First-principles data

the reaction Ni(iPr-amd)2(g) + SiH3Cl(g) → NiSi(s) + 2 CH3CH(CH3)NCHCH3(g) + 4/3 CH3CCH(g) + 2 HCN(g) + 10/3 H2(g) + HCl(g), iPr-amd: N,N'-diisopropylacetamidinate by r²SCAN+rVV10//rev-vdW-DF2 (remark: this method missed its lab check, putting depositions too far uphill) => electronic reaction energy 7.30 eV, reaction free energy with each gas at 1 bar (200 °C) 0.71 eV, reaction free energy with each gas at 1 bar (300 °C) -0.45 eV, reaction free energy with each gas at 1 bar (400 °C) -1.62 eV
the reaction Sc(Me-amd)3(g) + SiHCl3(g) → ScSi(s) + 4 C2H2(g) + 4 HCN(g) + 13/2 H2(g) + N2(g) + 3 HCl(g), Me-amd: N,N'-dimethylacetamidinate by r²SCAN+rVV10//rev-vdW-DF2 (remark: this method missed its lab check, putting depositions too far uphill) => electronic reaction energy 24.96 eV, reaction free energy with each gas at 1 bar (200 °C) 11.54 eV, reaction free energy with each gas at 1 bar (300 °C) 9.22 eV, reaction free energy with each gas at 1 bar (400 °C) 6.90 eV
Ti(N(CH3)2)4 + 2 SiH4 → TiSi2 + 4 HCN + 6 H2 + 4 CH4, with TiSi2 as the solid and all other species gaseous by optB88-vdW//rev-vdW-DF2 (remark: this method missed its lab check, putting depositions too far uphill) => electronic reaction energy 5.24 eV, reaction free energy with each gas at 1 bar (200 °C) -2.81 eV, reaction free energy with each gas at 1 bar (300 °C) -4.25 eV, reaction free energy with each gas at 1 bar (400 °C) -5.70 eV
reaction Ru(CH2CHCHCH2)(PhEt)(g) + 4 CH3CH(CH3)OH(g) → Ru(s) + 4 CH3C(CH3)O(g) + 6 C2H4(g), PhEt: ethylbenzene by optB88-vdW//rev-vdW-DF2 (remark: this method missed its lab check, putting depositions too far uphill) => electronic reaction energy 3.63 eV, reaction free energy with each gas at 1 bar (200 °C) -1.32 eV, reaction free energy with each gas at 1 bar (300 °C) -2.22 eV, reaction free energy with each gas at 1 bar (400 °C) -3.12 eV
MoCl5(g) + 5/3 Al(CH3)3(g) = Mo(s) + 5/3 AlCl3(g) + 5/2 C2H6(g) by RPBE//rev-vdW-DF2 (remark: this method missed its lab check, putting depositions too far uphill) => electronic reaction energy -5.77 eV, reaction free energy with each gas at 1 bar (200 °C) -5.98 eV, reaction free energy with each gas at 1 bar (300 °C) -6.05 eV, reaction free energy with each gas at 1 bar (400 °C) -6.11 eV
reaction Zn(C2H5)2(g) + 1/3 [CuI]3(g) → Cu(s) + Zn(C2H5)I(g) + 1/2 C2H4(g) + 1/2 C2H6(g) by rev-vdW-DF2 (remark: this method missed its lab check, putting depositions too far uphill) => electronic reaction energy -1.02 eV, reaction free energy with each gas at 1 bar (200 °C) -1.42 eV, reaction free energy with each gas at 1 bar (300 °C) -1.50 eV, reaction free energy with each gas at 1 bar (400 °C) -1.57 eV
PtF6 (g) + 3 N2H4 (g) = Pt (s) + 3 NHNH (g) + 6 HF (g) by RPBE//rev-vdW-DF2 (remark: this method missed its lab check, putting depositions too far uphill) => electronic reaction energy -4.86 eV, reaction free energy with each gas at 1 bar (200 °C) -8.68 eV, reaction free energy with each gas at 1 bar (300 °C) -9.38 eV, reaction free energy with each gas at 1 bar (400 °C) -10.08 eV
the reaction Rh(hfac)(CO)2(g) + 2 HCOOH(g) → Rh(s) + CF3CHO(g) + 7 CO(g) + 1/2 H2(g) + 3 HF(g), hfac: hexafluoroacetylacetonate by optB88-vdW//rev-vdW-DF2 (remark: this method missed its lab check, putting depositions too far uphill) => electronic reaction energy 5.71 eV, reaction free energy with each gas at 1 bar (200 °C) -1.25 eV, reaction free energy with each gas at 1 bar (300 °C) -2.55 eV, reaction free energy with each gas at 1 bar (400 °C) -3.84 eV
W(C6H6)2 (g) + 9 CH3OH (g) = W (s) + 9 CO (g) + 12 CH4 (g) by optB88-vdW//rev-vdW-DF2 (remark: this method missed its lab check, putting depositions too far uphill) => electronic reaction energy -1.83 eV, reaction free energy with each gas at 1 bar (200 °C) -10.47 eV, reaction free energy with each gas at 1 bar (300 °C) -12.02 eV, reaction free energy with each gas at 1 bar (400 °C) -13.55 eV
reaction Ir(hfac)(CO)2(g) + 15/4 O2(g) → Ir(s) + 5/2 CF2O(g) + 9/2 CO2(g) + HF(g), hfac: hexafluoroacetylacetonate by optB88-vdW//rev-vdW-DF2 (remark: this method missed its lab check, putting depositions too far uphill) => electronic reaction energy -16.37 eV, reaction free energy with each gas at 1 bar (200 °C) -18.66 eV, reaction free energy with each gas at 1 bar (300 °C) -19.12 eV, reaction free energy with each gas at 1 bar (400 °C) -19.59 eV
net deposition reaction ZrI4 (g) + 2 Si2H6 (g) -> ZrSi2 (s) + 2 SiI2 (g) + 6 H2 (g) by RPBE//rev-vdW-DF2 (remark: this method missed its lab check, putting depositions too far uphill) => electronic reaction energy 2.87 eV, reaction free energy with each gas at 1 bar (200 °C) -0.10 eV, reaction free energy with each gas at 1 bar (300 °C) -0.65 eV, reaction free energy with each gas at 1 bar (400 °C) -1.21 eV